Simulation summary

- Ni3Sb (I4/mmm), (100) surface, 3.7 Å film: HSE06 work function φ 4.69 eV
- TaNi2Te3 (P21/m): r2SCAN+D3(BJ) a 7.544 Å, unit-cell edge length b 3.702 Å, lattice constant c 10.19 Å, volumetric mass density 8.363 g/cm^3, mean nearest-neighbour (NN) spacing 2.536 Å, lattice angle β of the conventional cell 108.1 deg